First-principles data

With DD-PBE0 on HSE06 geometries, we obtain for a silicon-on-gallium substitution complexed with a cadmium-on-gallium substitution in wurtzite gallium nitride (P6_3mc, hexagonal) (charge +1, spin 1/2, about C1 symmetry, nucleus: Cd with 4 N at 2.13 to 2.27 Å, part of the defect, 2.27 Å from the atom with the most spin) (remark: the isotropic part lacks core polarization) an A_iso(¹¹¹Cd) of 394 MHz and a b(¹¹¹Cd) [A∥ = a + 2b] of -45.2 MHz.